DFT results

RhGe/GaP(100) stack by DFT (r2SCAN) => energy per unit interface area 0.92 J/m2
YPt2/ZnO(000-1) stack by DFT (r2SCAN) => energy per unit interface area -1.83 J/m2
amorphous Hf0.8Si0.2O2 on Ge by r2SCAN with hybrid band edges (remark: a learned potential made the glass; this method failed its lab check) => CBO (Hf0.8Si0.2O2 − Ge) 2.839 eV, VBO (Ge − Hf0.8Si0.2O2) 3.141 eV
Ru2Si/Si(111) stack, with Se segregation by DFT (r2SCAN) => energy per unit interface area 0.13 J/m2